DFT results

compound & symmetry & case & theory & remark & surface energy [J/m^2] \\
\hline
Mo-Re compound Mo2Re & Fmmm, #69 & (100) surface, 4.7 Å thick film & vdW-DF-cx & - & 4.05 \\
zincite (ZnO) & - & (10-10) surface, 8.5 Å thick film & PBE+D3(BJ) & doubtful: it includes the strain energy of another functional's geometry & 1.11 \\
silver indium telluride AgInTe2 & I-42d, #122 & (110) surface, 7.0 Å thick film & GGA-PBEsol & doubtful: it includes the strain energy of another functional's geometry & 0.29 \\
ordered Sc0.5In0.5N(11-20) surface & P3m1, #156 & 3.6 Å thick film & r²SCAN & - & 1.48 \\
SnGe2SeTe2(11-20) surface & P3m1, #156 & 8.5 Å thick film & PET-MAD-S 1.6 (machine-learned potential) & - & 0.28 \\
MoSiC2(11-20) surface & R3m, #160 & 4.7 Å thick film & GGA-PBE & - & 1.81 \\
ZnSiN2 & R-3m & (11-20) surface, 5.7 Å film & GGA-PBE & - & 1.17 \\
ordered Mg0.5Zn0.5Se(11-20) surface & R3m, #160 & 8.3 Å thick film & PET-OMAD-S+D3(BJ) (machine-learned potential) & - & 0.65 \\